DFT results

AgCuBr₄ (space group C2/c)
functional: r2SCAN+rVV10
volume: 26.9 Å³ per atom

Sr₂Y₃Sn₄ (space group P2₁/c)
functional: DFT-r2SCAN
volume: 30.9 Å³ per atom